Mg4LaY in F-43m, -4.5% biaxial strain in the (110) plane, other dimensions held
functional: DFT-HSE06
calculated electronic band gap: 0.00 eV

Sr2MoWO6 in P-1
functional: DFT-PBEsol
E_form: -2.50 eV per atom